unsupported 6-cation-layer Hf0.5Zr0.5O2 (100) slab cleaved from the antipolar Pbca phase, top and bottom each with 1 NH instead of O per 27 Å² cell, alternating atomic layers of Hf and Zr, (hkl) in the 10.0 × 5.2 × 5.1 Å setting by HSE06 on r2SCAN+rVV10 geometries (remark: not checked against measurements; the bare film is only metastable) → energy per O-to-NH exchange on the clean film by reaction with NH3 and loss of H2O (products minus reactants) 1.113 eV
freestanding ZrO2 membrane with (110) faces and 6 cation layers, derived from the tetragonal P42/nmc polymorph, 3 adsorbed H2O per face per 26 Å² surface unit cell, indices based on a 3.6 × 3.6 × 5.2 Å unit cell by PBEsol on r2SCAN+rVV10 geometries (remark: the same calculation in r2SCAN+rVV10 missed its lab check; the bare film is only metastable) → reaction energy per H2O taken up by the bare film (negative if exothermic) -1.356 eV
a free-standing (001) film of 6 cation layers cut from θ (C2/m) Al2O3, indexed on a 11.8 × 2.9 × 5.6 Å cell, 2×1 cell, with 2 NH3 taken up on each face per 34 Å² cell by r2SCAN+rVV10 (remark: not checked against measurements) → reaction energy per NH3 taken up by the bare film (negative if exothermic) -1.861 eV
freestanding HfO2 membrane with (001) faces and 6 cation layers, derived from the tetragonal P42/nmc polymorph, hkl in the 3.6 × 3.6 × 5.2 Å cell setting, O → 2 Cl substitution at a coverage of 1 per 25 Å² on each surface by one-shot HSE06 on r2SCAN+rVV10 orbitals and geometries (remark: not checked against measurements; the bare film is only metastable; it may have no barrier to the lower form; only metastable) → substitution energy per O replaced with 2 Cl, relative to the clean slab, with HCl as reactant and H2O as by-product (negative if exothermic) 0.055 eV, change in ionization potential relative to the bare film (from the bulk VBM, averaged over both surfaces) 0.94 eV
substrate-free film of 6 cation layers cut parallel to (0001) from a wurtzite-type ZnO crystal (P63mc), 2 by 2 cell, the positive face taking up 4 Cl⁻ and the negative face the same number of H⁺ for every 36 Å² by PBEsol on r2SCAN+rVV10 geometries (remark: not checked against measurements; includes the effect of the field from its faces' net charge; the bare film is only metastable) → E(products) − E(reactants) per pair of charges put on the faces when the bare slab takes up HCl -1.474 eV
substrate-free film of 6 cation layers cut parallel to (0001) from a wurtzite-type AlN crystal (P63mc), 4 H⁺ on the negative surface balanced by as many OH⁻ on the positive surface, adsorbed in a 33 Å² (2×2) cell by r2SCAN on r2SCAN+rVV10 geometries (remark: not checked against measurements; unsure, as the film's gap is nearly or fully closed in r2SCAN+rVV10; includes the effect of the field from its faces' net charge; the bare film is only metastable) → E(products) − E(reactants) per pair of charges put on the faces when the bare slab takes up H2O -4.287 eV